compound & space group & theory & result \\
\hline
monoclinic Ca3Ag4Sn2 & C2/m & r2SCAN & field gradient Vzz (Sn) 16.9 ×10²¹ V/m²; field gradient's asymmetry (Sn) 0.03 \\
monoclinic K2Sc2SnSe6 & C2/m & r2SCAN+rVV10 & nearest neighbours (Sn–Se) 2.70 Å; nearest neighbours (Sc–Se) 2.71 Å; nearest neighbours (K–Se) 3.26 Å \\
Li3MnV2S6 & C2/m & r2SCAN & nearest neighbours (V–S) 2.37 Å; nearest neighbours (Mn–S) 2.39 Å; nearest neighbours (Li–S) 2.56 Å \\
orthorhombic Ag2Au6Ge & Cmmm & r2SCAN & interband ε2 (3 eV) 7.1; interband ε2 (5 eV) 5.4 \\
hexagonal Ba3ScTe5 & P6_3/mcm & r2SCAN+rVV10 & mean Bader charge (Ba) 1.38 e; mean Bader charge (Sc) 1.68 e; mean Bader charge (Te) -1.17 e \\
tetragonal Pd4Au3Sn & I4/mmm & r2SCAN & mean Bader basin volume (Pd) 15.7 Å³; mean Bader basin volume (Au) 17.9 Å³; mean Bader basin volume (Sn) 15.4 Å³ \\
Sb2TeI & R-3m & r2SCAN+rVV10 & electron mass (in the ab plane) 0.18 m_e; electron mass (along c) 0.35 m_e \\
Li2PbO3 & C2/c & r2SCAN + SOC & r2SCAN gap with the coupling 1.58 eV \\